First-principles data

the reaction SiH2Cl2* → SiH2Cl* + Cl* on Si-terminated TaSi2(10-12) precovered with 6.5 I per nm², 1.53 nm² cell / rev-vdW-DF2 (remark: not checked against measurements; the surface itself rearranges; an adsorbed state may be short-lived; it may split as it lands; the search may have missed a lower arrangement of the layer) / reaction energy (each species adsorbed separately) 1.26 eV